Calculated properties

formula, case, method, remark, +2/+1 trap level above the Si0.75Ge0.25 valence band edge [eV]
O vacancy with added 2 H near the interface of HfO2/SiO2 on Si0.75Ge0.25(001) strained to Si, "on the amorphous SiO2 side, 0.1 Å from interface 1 between SiO2 and the top (001) face of Si0.75Ge0.25", hybrid DFT (HSE06), one site in one model; a metastable level; the passivant doesn't stay bonded at the defect; its depth differs with its charge; this method missed its lab check, 0.00